DFT results

Crystal & Space group & Method & Result \\
\hline
AgBiCr2O8 & I-4 & GW (G₀W₀@r2SCAN) & theoretical E_gap 2.48 eV \\
F6MnSr & P-31c & r2SCAN+U & θCW -0.94 K \\
KSmTe2 & R-3m & r2SCAN+rVV10 & Vzz at the K nucleus -0.76 ×10²¹ V/m²; ηQ(K) 0.00; K quadrupolar coupling magnitude 1.10 MHz; position of the highest-frequency peak in the potassium NQR spectrum 0.551 MHz; Vzz at the Te nucleus -0.149 ×10²¹ V/m²; ηQ(Te) 0.00 \\
ordered NpBr0.5Cl2.5 & Pm & r2SCAN+rVV10 & E above hull 2 meV per atom; cohesive energy (E_coh) 4.67 eV/atom; crystal density 5.85 g/cm3; heat of formation with spin-orbit effects included -2.371 eV/atom \\
CaHf4N6 & Cmcm & HSE06 & theoretical direct band gap 1.54 eV; theoretical band gap in the presence of spin-orbit coupling 1.54 eV; theoretical Eg^dir (with SOC) 1.54 eV \\
LaRh4Se8 & R-3m & r2SCAN & interband ε2 at 0.5 eV 14; interband ε2 at 0.75 eV 3.4; interband ε2 at 1 eV 1.7; interband ε2 at 1.25 eV 2.9; interband ε2 at 1.5 eV 8.7; interband ε2 at 2 eV 15 \\
InPd4Pt & Cmmm & r2SCAN & shortest Pd–Pd distance 2.75 Å; shortest Pd–In distance 2.78 Å; shortest Pd–Pt distance 2.79 Å \\
FeRbS2 & C2/c & r2SCAN+rVV10 & electron effective mass me* at 3° from c 2.1 m_0; effective electron mass at 3° to the a* axis 8.9 m_0; electron effective mass along b 21 m_0 \\